Compound  Space group  System  Functional  Remark  Result
IrY8Zn2  C2/m  -  HSE  doubtful: it includes the strain energy of another functional's geometry  formation enthalpy -0.35 eV atom⁻¹
IrRu2Sc3  P-3m1  (10-10) face, 3.9 Å film  GGA-PBEsol  -  surface formation energy 2.06 J/m2
B2Ba2MgS6  C2/m  (100) face, 5.0 Å film  HISS+SOC  -  electron affinity 1.56 eV
AlGdO3 perovskite  Pnma  substitutional Dy impurity at the Gd site (Dy_{Gd}), 25% Dy  AM05+U+SOC  doubtful  net μ_spin per cell 25.78 μ_B; max. atomic spin moment m_s 6.824 μ_B; maximum absolute site-resolved orbital moment m_orb 3.322 μ_B
ordered Ga0.75Al0.25Te0.25Se0.75  P3m1  neutral vacant Al site (Vac_{Al}) (next to 1 Ga and 3 Te), 64-atom cell, from the pure elements  r2SCAN+D3(BJ)  -  formation enthalpy 2.22 eV
Mg2Pt  I4/mcm  (101) face, 14.7 Å film  HSE  -  work function Φ 3.81 eV
Cd7S3SeTe3  R3m  neutral vacant Cd site (Vac_{Cd}) (site 7 of 7), 42-atom cell  r2SCAN+D3(BJ)  doubtful: the moment doesn't fit the electron count, so bands are partly filled on this k-mesh  net μ_spin per cell 0.605 μ_B; max. atomic spin moment m_s 0.217 μ_B
ordered MgPbSe1.5Te0.5  P1  neutral vacant Pb site (Vac_{Pb}) (next to 4 Se and 2 Te), 32-atom cell  r²SCAN  -  avg. 1NN radial relaxation around the defect (+ outward, − inward) 0.059 angstrom; maximum host-atom displacement 0.161 angstrom
Cu2NiRu  R3m  (11-20) face, 5.1 Å film  HSE03  doubtful: it includes the strain energy of another functional's geometry  surface formation energy 2.08 J/m2
ordered In0.4Al0.6P0.2As0.8  Cm  (010) face, 8.2 Å film  rev-vdW-DF2  -  electron affinity 4.20 eV
Be4CdZn3Te8  P3m1  neutral Te vacancy (site 6 of 8), 48-atom cell, from the pure elements  PBEsol+D3(BJ)  doubtful: it includes the strain energy of another functional's geometry  formation enthalpy 1.88 eV
AuBaSbTe3  P21/m  substitutional As impurity at the Te site (As_{Te}) (next to 1 Au and 2 Sb), 1 in 12  mBEEF  -  energy of substitution 0.39 eV
Mn2Pt6Ni  Fmmm  (001) surface, 11.6 Å film  SOGGA  not the ground state  work function Φ 5.19 eV
AgPd10Zn  C2/m  -  HISS  -  computed electronic band gap 0.00 eV
ordered Sc0.5In0.5N  C2/c  substitutional O impurity at the N site (O_{N}) (next to 3 In and 3 Sc), 1 in 16  r²SCAN  -  energy of substitution -1.91 eV
MgScY2  P4/mmm  (110) face, 9.9 Å film  GGA-PBEsol  -  electronic density of states near the Fermi level (within about 0.2 eV) 1.768 states/eV per atom
ordered Zn0.625Cd0.375Te  P1  -  optB88-vdW  doubtful: it includes the strain energy of another functional's geometry  enthalpy of mixing ΔH_mix from the I4/m end members ZnTe and CdTe 4.531 meV atom⁻¹
ordered Ga0.5Al0.5P0.75As0.25  P3m1  (11-20) face, 5.8 Å film  HSE  -  computed electronic band gap 1.79 eV
Al8C3N4  R-3m  substitutional Fe impurity at the Al site (Fe_{Al}) (next to 1 C and 3 N), 1 in 24  r²SCAN  -  electronic density of states near the Fermi level (within about 0.4 eV) 0.080 states/eV per atom; degree of spin polarisation around E_F 13.56 %; net μ_spin per cell 4.878 μ_B; max. atomic spin moment m_s 3.635 μ_B
AlCoFe  P3m1  -  GGA-PBEsol  -  electronic density of states near the Fermi level (within about 0.4 eV) 0.752 states/eV per atom; degree of spin polarisation around E_F 11.64 %; max. atomic spin moment m_s 2.506 μ_B
Nb3Pt2Ti4  P-3m1  -  HSE  -  electronic density of states near the Fermi level (within about 0.2 eV) 0.452 states/eV per atom
ordered In0.5Ga1.5NAs  Cm  (010) face, 7.2 Å film  GGA-PBEsol  -  surface formation energy 0.00 J/m2
IrMgScZr  F-43m  substitutional Zn impurity at the Mg site (Zn_{Mg}), 1 in 8  r²SCAN  -  unit cell dimension a 6.683 angstrom; mean dopant–neighbour distance over the 8 closest atoms 2.837 angstrom; atomic volume change ΔΩ/Ω_0 -0.696 %
AgIn2SnSr  I4mm  (100) face, 6.9 Å film  HSE  -  electronic density of states near the Fermi level (within about 0.2 eV) 0.326 states/eV per atom